First-principles data

LAK on r²SCAN geometries predicts that an O atom (bonded to 2 In, 1 Ga and 1 Zn; 3.20 Å from the defect) at interstitial H (charge +1; as a hydroxyl; nearest metals Zn at 2.5 Å, In at 2.6 Å, Zn at 2.6 Å, In at 2.8 Å and In at 3.0 Å) in a-InGaZnO4 at a low density of 4.75 g/cm³ (remark: such values missed their lab check; a learned potential made the glass) has a ¹⁷O quadrupolar coupling constant C_Q of -1.61 MHz.